Simulation summary

Within r²SCAN, Gd3CoAl3Ge2 (P-62m) is found to have a Gd-5d N(E_F) per eV per Gd atom of 0.37, a Gd-4f N(E_F) per eV per Gd atom of 0.023, a Co-3d N(E_F) per eV per Co atom of 0.34, an Al-3p N(E_F) per eV per Al atom of 0.097, a Ge-4s N(E_F) per eV per Ge atom of 0.006 and a Ge-4p N(E_F) per eV per Ge atom of 0.076. Within r²SCAN, Sc2CuSi3 (Fmmm, #69) is found to have a Sc-3d N(E_F) per eV per Sc atom of 0.60, a Cu-3d N(E_F) per eV per Cu atom of 0.064 and a Si-3p N(E_F) per eV per Si atom of 0.093. La5CuGa4 (P4/mmm, #123) was studied in r²SCAN, where its La-5d N(E_F) per eV per La atom equals 0.89, its La-4f N(E_F) per eV per La atom equals 0.10, its Cu-3d N(E_F) per eV per Cu atom equals 0.18, its Ga-4s N(E_F) per eV per Ga atom equals 0.036 and its Ga-4p N(E_F) per eV per Ga atom equals 0.49. ScMgCu (P-62m, #189) was studied in r²SCAN, where its Sc-3d N(E_F) per eV per Sc atom equals 1.44 and its Cu-3d N(E_F) per eV per Cu atom equals 0.086.